WMo in Cmmm ((100) in-plane biaxial strain of -1%) was studied in PET-OMat-S (machine-learned potential), where its energy relative to the unstrained cell equals 5.292 meV/atom and its mean in-plane stress, positive in tension equals -5.358 GPa.
Within PET-OMAD-S (machine-learned potential), ZrTi$_3$Si$_3$Ge in Pm ((010) in-plane biaxial strain of -1.5%) is found to have an energy relative to the unstrained cell of 5.726 meV/atom and a mean in-plane stress, positive in tension of -4.005 GPa.
Within PET-OMAD-S (machine-learned potential), Co$_3$Sn$_3$Si in Cm (+2% equibiaxial strain in (001), other strain components zero) is found to have an energy relative to the unstrained cell of 10.82 meV/atom and a mean in-plane stress, positive in tension of 5.108 GPa.
An ultrathin sheet of WSSe (both in-plane lattice constants changed by -0.75%) was studied in GFN1-xTB (tight binding), where its energy relative to the unstrained cell equals 1.414 meV/atom and its mean in-plane stress, positive in tension equals -1.010 N/m.
ZrCo$_6$Ge$_3$Si$_3$ in P$\bar{6}$m2 (-0.8% [1$\bar{1}$00] uniaxial strain) was studied in MACE-MPA-0 (machine-learned potential), where its energy relative to the unstrained cell equals 0.637 meV/atom and its uniaxial stress, positive in tension equals -1.999 GPa.
CaHfO$_2$F$_2$ in R3m (-1.6% [11$\bar{2}$0] uniaxial strain) was studied in DFT (PBE), where its energy relative to the unstrained cell equals 1.163 meV/atom and its uniaxial stress, positive in tension equals -1.940 GPa.
Within rigid-ion Morse (force field), SnSiO4 in Cmmm (+2% biaxial strain in the (001) plane, other dimensions held) is found to have an energy relative to the unstrained cell of 14.55 meV/atom and a mean in-plane stress, positive in tension of 10.98 GPa.
MgZnO$_2$ in Cm (+2.4% [010] uniaxial strain) was studied in SevenNet-0 (machine-learned potential), where its energy relative to the unstrained cell equals 2.471 meV/atom and its uniaxial stress, positive in tension equals 2.642 GPa.